compound & symmetry & method & remark & result \\
\hline
rock-salt RbH & Fm-3m & PET-OMAD-S (machine-learned potential) & - & shear modulus (VRH average) 9.05 GPa; polycrystalline Young's modulus (Hill) 22.69 GPa; second-order elastic constant C$_{11}$ 30.86 GPa; second-order elastic constant C$_{12}$ 7.51 GPa; second-order elastic constant C$_{44}$ 7.63 GPa; highest phonon frequency at q = 0 for the cell used in the calculation 697.1 cm-1 \\
HgPb$_{2}$Sn$_{3}$Te$_{6}$ & No. 12 & PET-OMat-S (machine-learned potential) & - & shear modulus (VRH average) 14.95 GPa; polycrystalline Young's modulus (Hill) 39.44 GPa; Poisson's ratio (Hill) 0.319; longitudinal wave velocity of the polycrystalline aggregate 2.786 km s⁻¹; transverse sound velocity v$_{t}$ of the polycrystalline aggregate 1.438 km s⁻¹; Debye temperature from elastic wave velocities 149.1 K \\
BaPdAg$_{2}$ & No. 166 & PET-MAD-S 1.6 (machine-learned potential) & - & shear modulus (VRH average) 18.58 GPa; polycrystalline Young's modulus (Hill) 49.60 GPa; second-order elastic constant C$_{11}$ 115.5 GPa; second-order elastic constant C$_{12}$ 50.93 GPa; second-order elastic constant C$_{13}$ 15.21 GPa; second-order elastic constant C$_{33}$ 77.55 GPa \\
ordered Zn$_{0.75}$Hg$_{0.25}$S$_{0.5}$Se$_{0.5}$ & No. 160 & SevenNet-0 (machine-learned potential) & - & shear modulus (VRH average) 20.58 GPa; polycrystalline Young's modulus (Hill) 55.04 GPa; second-order elastic constant C$_{11}$ 88.11 GPa; second-order elastic constant C$_{12}$ 41.92 GPa; second-order elastic constant C$_{13}$ 36.50 GPa; second-order elastic constant C$_{33}$ 101.6 GPa \\
Rb2InBiI6 & R3 & PET-OMAD-S (machine-learned potential) & - & shear modulus (VRH average) 5.00 GPa; polycrystalline Young's modulus (Hill) 13.28 GPa; second-order elastic constant C$_{11}$ 19.84 GPa; second-order elastic constant C$_{12}$ 11.68 GPa; second-order elastic constant C$_{13}$ 9.32 GPa; second-order elastic constant C$_{33}$ 16.44 GPa \\
CaN$_{2}$Cl$_{2}$ & No. 12 & rVV10 & - & shear modulus (VRH average) 5.63 GPa; polycrystalline Young's modulus (Hill) 14.39 GPa; Poisson's ratio (Hill) 0.278 \\
CsRb$_{2}$BiF$_{6}$ & No. 146 & PET-MAD-S 1.6 (machine-learned potential) & - & shear modulus (VRH average) 6.82 GPa; polycrystalline Young's modulus (Hill) 18.53 GPa; second-order elastic constant C$_{11}$ 45.99 GPa; second-order elastic constant C$_{12}$ 30.43 GPa; second-order elastic constant C$_{13}$ 16.91 GPa; second-order elastic constant C$_{33}$ 17.02 GPa \\
FeCdSn2SbAs3 & Cm & PET-OMat-S (machine-learned potential) & not the ground state & shear modulus (VRH average) 15.68 GPa; polycrystalline Young's modulus (Hill) 41.99 GPa; Poisson's ratio (Hill) 0.339; longitudinal wave velocity of the polycrystalline aggregate 3.444 km s⁻¹; transverse sound velocity v$_{t}$ of the polycrystalline aggregate 1.698 km s⁻¹; Debye temperature from elastic wave velocities 185.4 K \\
Ge$_{2}$PtS$_{2}$Te & No. 156 & PET-OMAD-S (machine-learned potential) & - & shear modulus (VRH average) 20.56 GPa; polycrystalline Young's modulus (Hill) 56.86 GPa; second-order elastic constant C$_{11}$ 113.6 GPa; second-order elastic constant C$_{12}$ 70.03 GPa; second-order elastic constant C$_{13}$ 68.03 GPa; second-order elastic constant C$_{33}$ 92.44 GPa \\
Zr$_{2}$NbVN$_{4}$ & No. 156 & MACE-MPA-0 (machine-learned potential) & - & shear modulus (VRH average) 139.7 GPa; polycrystalline Young's modulus (Hill) 353.8 GPa; second-order elastic constant C$_{11}$ 450.1 GPa; second-order elastic constant C$_{12}$ 134.1 GPa; second-order elastic constant C$_{13}$ 156.3 GPa; second-order elastic constant C$_{33}$ 484.0 GPa \\
BeCd2S3 & I-4m2 & PBEsol & - & shear modulus (VRH average) 24.59 GPa; polycrystalline Young's modulus (Hill) 66.10 GPa; second-order elastic constant C$_{11}$ 105.8 GPa; second-order elastic constant C$_{12}$ 37.80 GPa; second-order elastic constant C$_{13}$ 61.78 GPa \\
Fr$_{2}$KSbH$_{2}$F$_{4}$ & No. 139 & PET-MAD-S 1.6 (machine-learned potential) & - & shear modulus (VRH average) 16.28 GPa; polycrystalline Young's modulus (Hill) 40.66 GPa; second-order elastic constant C$_{11}$ 53.15 GPa; second-order elastic constant C$_{12}$ 30.42 GPa; second-order elastic constant C$_{13}$ 3.73 GPa; second-order elastic constant C$_{33}$ 62.52 GPa \\
BaMgPt$_{2}$In & No. 119 & PET-MAD-S 1.6 (machine-learned potential) & - & shear modulus (VRH average) 27.82 GPa; polycrystalline Young's modulus (Hill) 74.21 GPa; second-order elastic constant C$_{11}$ 105.4 GPa; second-order elastic constant C$_{12}$ 47.90 GPa; second-order elastic constant C$_{13}$ 63.08 GPa; second-order elastic constant C$_{33}$ 115.6 GPa \\
Ag2SrI4 & C2/m & PET-OMat-S+D3(BJ) (machine-learned potential) & - & shear modulus (VRH average) 6.19 GPa; polycrystalline Young's modulus (Hill) 16.60 GPa; Poisson's ratio (Hill) 0.340; longitudinal wave velocity of the polycrystalline aggregate 2.228 km s⁻¹; transverse sound velocity v$_{t}$ of the polycrystalline aggregate 1.096 km s⁻¹; Debye temperature from elastic wave velocities 109.7 K \\
LaRhPdAu & No. 47 & PET-OMAD-S (machine-learned potential) & - & shear modulus (VRH average) 46.48 GPa; polycrystalline Young's modulus (Hill) 123.7 GPa; Poisson's ratio (Hill) 0.331; longitudinal wave velocity of the polycrystalline aggregate 3.873 km s⁻¹; transverse sound velocity v$_{t}$ of the polycrystalline aggregate 1.947 km s⁻¹; Debye temperature from elastic wave velocities 246.0 K \\
CaSb$_{2}$S$_{4}$ & No. 166 & SevenNet-l3i5+D3(BJ) (machine-learned potential) & - & shear modulus (VRH average) 23.73 GPa; polycrystalline Young's modulus (Hill) 60.96 GPa; second-order elastic constant C$_{11}$ 89.36 GPa; second-order elastic constant C$_{12}$ 33.48 GPa; second-order elastic constant C$_{13}$ 33.18 GPa; second-order elastic constant C$_{33}$ 56.26 GPa \\
Ba$_{2}$MnZn$_{2}$Sb$_{2}$O$_{2}$ & No. 139 & PET-OMat-S (machine-learned potential) & - & shear modulus (VRH average) 27.17 GPa; polycrystalline Young's modulus (Hill) 69.16 GPa; second-order elastic constant C$_{11}$ 103.3 GPa; second-order elastic constant C$_{12}$ 54.87 GPa; second-order elastic constant C$_{13}$ 31.30 GPa; second-order elastic constant C$_{33}$ 53.50 GPa \\
CaAlGeH & No. 156 & SevenNet-l3i5 (machine-learned potential) & - & shear modulus (VRH average) 19.35 GPa; polycrystalline Young's modulus (Hill) 51.03 GPa; second-order elastic constant C$_{11}$ 102.9 GPa; second-order elastic constant C$_{12}$ 50.58 GPa; second-order elastic constant C$_{13}$ 35.11 GPa; second-order elastic constant C$_{33}$ 40.11 GPa \\
MgHfAs$_{2}$ & No. 166 & SevenNet-l3i5 (machine-learned potential) & - & shear modulus (VRH average) 33.33 GPa; polycrystalline Young's modulus (Hill) 87.44 GPa; second-order elastic constant C$_{11}$ 122.6 GPa; second-order elastic constant C$_{12}$ 47.40 GPa; second-order elastic constant C$_{13}$ 56.02 GPa; second-order elastic constant C$_{33}$ 134.9 GPa \\
HfMo$_{2}$Si$_{6}$ & No. 21 & PET-OMat-S (machine-learned potential) & - & shear modulus (VRH average) 121.5 GPa; polycrystalline Young's modulus (Hill) 297.0 GPa; Poisson's ratio (Hill) 0.222; longitudinal wave velocity of the polycrystalline aggregate 6.998 km s⁻¹; transverse sound velocity v$_{t}$ of the polycrystalline aggregate 4.182 km s⁻¹; Debye temperature from elastic wave velocities 567.5 K \\
Mg3Sc3Au2 & P-62m & PET-OMat-S (machine-learned potential) & - & shear modulus (VRH average) 27.30 GPa; polycrystalline Young's modulus (Hill) 72.06 GPa; second-order elastic constant C$_{11}$ 100.8 GPa; second-order elastic constant C$_{12}$ 56.20 GPa; second-order elastic constant C$_{13}$ 48.91 GPa; second-order elastic constant C$_{33}$ 92.75 GPa \\
BeCd$_{4}$S$_{2}$Te$_{3}$ & No. 160 & PBEsol & - & shear modulus (VRH average) 16.78 GPa; polycrystalline Young's modulus (Hill) 45.25 GPa; second-order elastic constant C$_{11}$ 73.10 GPa; second-order elastic constant C$_{12}$ 35.46 GPa; second-order elastic constant C$_{13}$ 35.07 GPa; second-order elastic constant C$_{33}$ 94.12 GPa \\
Cd3ZnTeS3 & Pmm2 & MACE-MPA-0 (machine-learned potential) & - & shear modulus (VRH average) 16.12 GPa; polycrystalline Young's modulus (Hill) 43.50 GPa; highest phonon frequency at q = 0 for the cell used in the calculation 255.9 cm-1; mixing enthalpy with respect to Pmm2 Cd$_{3}$ZnS$_{4}$ and Pmm2 Cd$_{3}$ZnTe$_{4}$ 23.55 meV per atom; Poisson's ratio (Hill) 0.349; longitudinal wave velocity of the polycrystalline aggregate 3.798 km s⁻¹ \\
NaZnP & No. 187 & MACE-MPA-0+D3(BJ) (machine-learned potential) & - & shear modulus (VRH average) 27.91 GPa; polycrystalline Young's modulus (Hill) 71.46 GPa; second-order elastic constant C$_{11}$ 142.4 GPa; second-order elastic constant C$_{12}$ 68.05 GPa; second-order elastic constant C$_{13}$ 15.70 GPa; second-order elastic constant C$_{33}$ 64.61 GPa \\
LiAsN$_{2}$ & No. 122 & PET-MAD-S 1.6 (machine-learned potential) & - & shear modulus (VRH average) 65.54 GPa; polycrystalline Young's modulus (Hill) 163.7 GPa; second-order elastic constant C$_{11}$ 178.9 GPa; second-order elastic constant C$_{12}$ 40.39 GPa; second-order elastic constant C$_{13}$ 98.72 GPa; second-order elastic constant C$_{33}$ 152.6 GPa \\
PbGe2Si2 & R3m & PET-OMAD-S (machine-learned potential) & - & shear modulus (VRH average) 28.06 GPa; polycrystalline Young's modulus (Hill) 72.66 GPa; second-order elastic constant C$_{11}$ 99.86 GPa; second-order elastic constant C$_{12}$ 38.25 GPa; second-order elastic constant C$_{13}$ 35.83 GPa; second-order elastic constant C$_{33}$ 112.4 GPa \\
Ti3Pt3SnSi2 & Imm2 & PET-OMat-S (machine-learned potential) & - & shear modulus (VRH average) 66.76 GPa; polycrystalline Young's modulus (Hill) 174.8 GPa; Poisson's ratio (Hill) 0.309; longitudinal wave velocity of the polycrystalline aggregate 5.120 km s⁻¹; transverse sound velocity v$_{t}$ of the polycrystalline aggregate 2.690 km s⁻¹; Debye temperature from elastic wave velocities 341.3 K \\
InGa$_{5}$As$_{5}$Sb & No. 156 & GFN1-xTB (tight binding) & - & shear modulus (VRH average) 24.78 GPa; polycrystalline Young's modulus (Hill) 65.14 GPa; second-order elastic constant C$_{11}$ 92.10 GPa; second-order elastic constant C$_{12}$ 44.44 GPa; second-order elastic constant C$_{13}$ 32.99 GPa; second-order elastic constant C$_{33}$ 122.6 GPa \\
Pt$_{7}$Al & No. 225 & PET-MAD-S 1.6 (machine-learned potential) & - & shear modulus (VRH average) 65.43 GPa; polycrystalline Young's modulus (Hill) 178.9 GPa; second-order elastic constant C$_{11}$ 290.0 GPa; second-order elastic constant C$_{12}$ 192.3 GPa; second-order elastic constant C$_{44}$ 79.57 GPa; Poisson's ratio (Hill) 0.367 \\
Li$_{2}$TlInI$_{4}$ & No. 10 & MACE-MPA-0 (machine-learned potential) & - & shear modulus (VRH average) 5.42 GPa; polycrystalline Young's modulus (Hill) 14.65 GPa; Poisson's ratio (Hill) 0.350; longitudinal wave velocity of the polycrystalline aggregate 2.191 km s⁻¹; transverse sound velocity v$_{t}$ of the polycrystalline aggregate 1.052 km s⁻¹; Debye temperature from elastic wave velocities 107.1 K \\
NaLuPo$_{2}$ & No. 166 & PET-MAD-S 1.6 (machine-learned potential) & - & shear modulus (VRH average) 19.92 GPa; polycrystalline Young's modulus (Hill) 49.18 GPa; second-order elastic constant C$_{11}$ 71.75 GPa; second-order elastic constant C$_{12}$ 19.22 GPa; second-order elastic constant C$_{13}$ 15.19 GPa; second-order elastic constant C$_{33}$ 43.73 GPa \\
LaBiO2S & P3m1 & PET-OMAD-S (machine-learned potential) & - & shear modulus (VRH average) 43.20 GPa; polycrystalline Young's modulus (Hill) 111.8 GPa; second-order elastic constant C$_{11}$ 143.6 GPa; second-order elastic constant C$_{12}$ 68.63 GPa; second-order elastic constant C$_{13}$ 53.40 GPa; second-order elastic constant C$_{33}$ 175.4 GPa \\